Calculated properties

La2CuAgGe2 (P-6m2) | r2SCAN | volume per atom 23.2 A^3/atom
boron trichloride (P63/m, No. 176) | PET-OMat-S+D3(BJ) (machine-learned potential) | softest optical mode frequency at q = 0 (negative if unstable) 39.14 cm-1
TiPtAl5 (P4/mmm, No. 123) | SCAN | ΔHf -0.67 eV per atom
A15 trivanadium silicide, uniaxially strained by +0.8% along [111] | MACE-MPA-0 (machine-learned potential) | softest optical mode frequency at q = 0 (negative if unstable) 120.7 cm-1
KLi2As (R-3m, No. 166) | r2SCAN0 | calculated smallest direct gap 1.969 eV
ScAl4N5 (I-4m2, No. 119) | PBEsol (remark: doubtful) | hole eff. mass (directional harmonic avg.) 1.303 mₑ
MgCdPd3Si (R3m, No. 160), uniaxially strained by -0.8% along [1-100] | r2SCAN | softest optical mode frequency at q = 0 (negative if unstable) -43.48 cm-1
Sc2YAlO6 (R-3, No. 148) | LC-ωPBE | calculated smallest direct gap 11.87 eV